With r2SCAN+SOC, we obtain for the hexagonal BaLaAu₄ (112̄0) surface [P6/mmm, hexagonal] (d_slab = 4.8 Å) a WF of 3.89 eV. Calculations on the monoclinic Pb₄SnSSe₄ (010) surface [C2/m, monoclinic] (d_slab = 6.4 Å) with optB88-vdW yield a WF of 4.06 eV. Calculations on the hexagonal Co₂Ni₂InSb (112̄0) surface [P6̄m2, hexagonal] (d_slab = 4.2 Å) with DFT (PBEsol) (remark: not the ground state) yield a WF of 4.39 eV. Calculations on the tetragonal Ta₅VMo₄ (110) surface [P4/mmm, tetragonal] (d_slab = 9.0 Å) with r2SCAN+SOC yield a WF of 4.72 eV. Calculations on the (100) surface of Hf5N4 [I4/m] (14.2 Å film) with r2SCAN+D3(BJ) yield a WF of 2.79 eV. Calculations on the rhombohedral VGaO₂ (112̄0) surface [R3̄m, rhombohedral] (d_slab = 6.9 Å) with r2SCAN+rVV10 yield a WF of 3.94 eV. With DFT (PBEsol), we obtain for the rhombohedral Mo₂AlC (112̄0) surface [R3m, rhombohedral] (d_slab = 4.5 Å) a WF of 4.04 eV. Calculations on a nanosheet of rhombohedral InBi₂Te₄ [R3̄m, rhombohedral] (1 ML) with DFT-LDA yield a WF of 4.93 eV. With r2SCAN+rVV10, we obtain for the (11-20) surface of MgScS2 [R-3m] (9.0 Å film) a WF of 3.03 eV. Calculations on the tetragonal MnFeAl (101) surface [P4/nmm, tetragonal] (d_slab = 10.7 Å) with MVS (remark: doubtful) yield a WF of 4.02 eV. With TASK, we obtain for the (110) surface of Mg3AgCu2 [P4/mmm] (8.8 Å film) a WF of 3.55 eV. Calculations on the (110) surface of ScRhCoIn [F-43m] (6.6 Å film) with hybrid DFT (HSE06) yield a WF of 3.90 eV. With DFT (PBEsol), we obtain for the tetragonal WNi₈ (001) surface [I4/mmm, tetragonal] (d_slab = 5.3 Å) a WF of 5.00 eV. With DFT-LDA, we obtain for the (101) surface of Zr2Ir [I4/mcm] (8.5 Å film) a WF of 3.97 eV. With BEEF-vdW, we obtain for the monoclinic Sc₂NO (001) surface [C2/c, monoclinic] (d_slab = 11.1 Å) a WF of 2.40 eV. Calculations on a thin film exposing the (110) face of Ti₃W₂Zn (film thickness ~9 Å) with BLYP yield a WF of 3.68 eV.